DFT results

Within r2SCAN, an added oxygen atom in amorphous W<sub>64</sub>B<sub>20</sub>N<sub>16</sub> (single-cell value, topmost saddle of the optimal percolation path, neighbors W (1.93 Å), W (1.98 Å), W (2.10 Å)) (remark: a learned potential made the glass) is found to have an imaginary mode frequency of O, lowest of three, host atoms frozen of 233 cm^-1, a second-highest of the three vibrational frequencies of O in the frozen host of 566 cm^-1 and a wavenumber of the highest of three localised oxygen modes in a rigid host of 669 cm^-1.